Simulation summary

Calculations on SbTeSe (C2/m) with B1WC yield a calculated VBM–CBM gap of 1.04 eV. Calculations on NbS2 (P63mc, #186) with r2SCAN+D3(BJ) yield a near-Fermi-level density of states (DOS, window half-width ≈ 0.4 eV) of 0.517 states/eV per atom. Calculations on Rb2Pb2AsBi (P3m1) with PET-MAD-S 1.6 (machine-learned potential) yield a second-order elastic constant C44 of 14.63 GPa, a highest Gamma-point phonon wavenumber of the calculated cell of 154.9 cm-1, a Poisson's ratio (Hill) of 0.255, an aggregate compressional wave velocity VP of 2.445 km/s, a vt (polycrystal) of 1.401 km/s and a θD from elastic constants of 136.8 K. Calculations on YSc2Pd3 (P4/mmm, #123) with PBEsol yield a near-Fermi-level density of states (DOS, window half-width ≈ 0.4 eV) of 0.694 states/eV per atom. Calculations on TiFeIrAl (F-43m, #216) with HSE06 yield an average volume per atom of 13.1 A^3/atom. With WC, we obtain for SrPt2GeSi (P4/nmm, #129) (remark: doubtful: it includes the strain energy of another functional's geometry) a ΔHf of -0.90 eV atom⁻¹. With r2SCAN, we obtain for VPdIr2Pt2 (C2/m, #12) (superlattice, 1/1 stacking) a D_calc of 17.89 g/cm³, an average nearest-neighbor distance ⟨dNN⟩ of 2.715 Å, a unit-cell parameter a of 4.717 Å, a lattice constant b of 8.229 Å, a lattice parameter c of 4.721 Å and a β (conventional cell) of 109.3 °. With PBEsol, we obtain for MgCdGe2P4 (R3m, #160) (superlattice, 1/1 stacking) a ΔHf of -0.05 eV atom⁻¹. With r2SCAN, we obtain for K2TaNbO6 (R3m, #160) (superlattice, 1/1 stacking) (remark: doubtful) a mh* (harmonic average over directions) of 1.490 m_0. With PBEsol+DMFT, we obtain for WNiRh (Amm2, #38) (superlattice, 1/1 stacking) a maximum long-time d-shell magnetic moment in the paramagnetic phase of 0.078 Bohr magnetons, a maximum equal-time d-shell moment of 1.261 Bohr magnetons and a quasiparticle mass enhancement 1/Z of 1.200. With PBEsol, we obtain for Zr2Co (I4/mmm, #139) a net spin moment of 0.15 Bohr magnetons per atom. With optPBE-vdW, we obtain for MnNiSeS (Pmm2) (1 + 1 superlattice) a reflectivity at 589 nm of 41.43 %, a refractive index n (λ = 589 nm) of 2.772, an imaginary part of the refractive index at 589 nm of 2.169, a refractive index n (λ = 193 nm) of 1.641 and an imaginary part of the refractive index at 193 nm of 1.333. Calculations on CuAgSc2S4 (I-4, #82) (superlattice, 1/1 stacking) with PBEsol yield an average volume per atom of 21.7 A^3/atom. With PBEsol, we obtain for ordered Ta0.5Nb0.5Co3 (P4/mmm, #123) (superlattice, 2/2 stacking) an average volume per atom of 11.5 A^3/atom. Calculations on W3Sn (Pm-3n) with WC yield a near-Fermi-level density of states (DOS, window half-width ≈ 0.4 eV) of 0.522 states/eV per atom. With r2SCAN+rVV10, we obtain for a 2D form of SnAt2 (2L, θ = 180°, At atop At) an ionization potential (IP) of 5.40 eV.